First-principles data

r2SCAN predicts that V5W3Pd4 (I4mm) (67% unlike-species pairs, I4mm ordering) has a density of states N(E) averaged over approximately EF ± 0.4 eV of 0.761 states/eV per atom and a total energy with respect to the I4mm configuration with 50% unlike-atom pairs of -43.18 meV per atom. r2SCAN predicts that a sheet of TiSn3Se8 (+0.75% uniaxial strain in its plane, at right angles to a shortest lattice vector) has a strain energy of 0.472 meV per atom and a σ2D (uniaxial, tensile positive) of 0.442 N/m. PET-OMat-S (machine-learned potential) gives CaCuZn2Se4 (I-42m) an elastic tensor component C44 of 8.49 GPa, a Poisson's ratio (Voigt–Reuss–Hill average) of 0.443, a polycrystalline longitudinal sound velocity of 3.576 km s⁻¹, a transverse acoustic velocity vT in polycrystalline form of 1.145 km s⁻¹ and a θD from elastic constants of 131.7 K. TM gives CrPd5Te (P4/mmm) a density of states N(E) averaged over approximately EF ± 0.4 eV of 0.776 states/eV per atom and a largest on-site spin moment of 3.429 μ_B. PBEsol+DMFT predicts that Sr2LuRuO6 (P4/mmm) (remark: not the ground state) has a largest local d moment surviving at long times in the paramagnet of 2.251 μ_B and a largest instantaneous d-shell magnetic moment of 2.594 μ_B. HSE06+D3 predicts that ReMoVSe5Te (Cm) (+5.4% shear strain between [010] and [100]) (remark: doubtful: the k-points may have missed a band edge, or a crossing of bands) has a computed band gap of 1.2 eV. PBEsol gives Hf4Fe3Rh (P4/mmm) a ΔEf of -0.5 eV per atom. B1WC gives RaAs2O6 (P-31m) a computed minimum direct energy gap of 5.322 eV. PBEsol gives MoCu2Al (P4/mmm) a θD from elastic constants of 455.9 K. PBEsol+D3(BJ) predicts that In2Pb7 (P-31m) (remark: doubtful) has a density of states N(E) averaged over approximately EF ± 0.2 eV of 0.436 states/eV per atom. rev-vdW-DF2 gives PN9 (R-3) a computed minimum direct energy gap of 3.043 eV. PBE0 gives Sn4Pb2STe5 (P3m1) (+1.5% [11-20] uniaxial strain) (remark: doubtful: the cells may differ in a second way, such as a distortion that only some of them made, so their differences needn't come from the stated change) a computed band gap of 1.1 eV. PET-OMAD-S+D3(BJ) (machine-learned potential) gives Au2AlBSe4 (I-4) an average volume per atom of 20 Å³/atom. r2SCAN gives CrCoNi6 (I4/mmm) a computed band gap of 0.0 eV. r2SCAN gives Pt2B (P4/mmm) an average volume per atom of 13 Å³/atom. MACE-MPA-0 (machine-learned potential) gives Hf2AlO (P63/mmc) a ΔEf of -1.3 eV per atom.